DFT results

a bilayer of SnSSe (S-Sn-Se from the bottom) midway between AbC AcB and AbC BaC stacking, sites lettered from the bottom, anions in capitals by DFT (LDA) (remark: not checked against measurements) => energy relative to AbC AcB stacking 18.83 meV per unit cell, interlayer spacing between the facing atomic planes 2.929 Å, electrostatic potential step (vacuum above minus below) 488.2 mV
a bilayer of PtSSe (Se-Pt-S from the bottom) on ZrS2 with its upper layer shifted 5/12 of the cell's long diagonal from AbC CbA stacking, sites lettered from the bottom, anions in capitals, strained to a common lattice, AbC AcB is at 1/3 by r²SCAN+rVV10 (remark: not checked against measurements) => energy relative to AbC AcB stacking 10.27 meV per unit cell, interlayer spacing between the facing atomic planes 3.140 Å, electrostatic potential step (vacuum above minus below) -679.7 mV
antiparallel bilayer of MgBr2 on SnSe2 with its upper layer shifted 1/6 of the cell's long diagonal from AbC CbA stacking, sites lettered from the bottom, anions upper-case, strained to a shared lattice, AbC AcB at 1/3 by r²SCAN+rVV10 (remark: not checked against measurements) => energy relative to AbC AcB stacking 36.93 meV per unit cell, interlayer spacing between the facing atomic planes 3.646 Å, electrostatic potential step (vacuum above minus below) 69.0 mV
antiparallel bilayer of MgCl2 on PtSe2 with its upper layer shifted 5/12 of the cell's long diagonal from AbC CbA stacking, sites lettered from the bottom, anions upper-case, strained to a shared lattice, AbC AcB at 1/3 by r²SCAN+rVV10 (remark: not checked against measurements) => energy relative to AbC AcB stacking 6.36 meV per unit cell, interlayer spacing between the facing atomic planes 3.275 Å, electrostatic potential step (vacuum above minus below) 161.1 mV
antiparallel bilayer of MgCl2 on SnS2 halfway between AbC AcB and AbC BaC stacking, stacking listed bottom to top, anions in uppercase, layers strained to a common in-plane lattice constant by DFT (LDA) (remark: not checked against measurements) => energy relative to AbC AcB stacking 11.29 meV per unit cell, interlayer spacing between the facing atomic planes 3.097 Å, electrostatic potential step (vacuum above minus below) 108.7 mV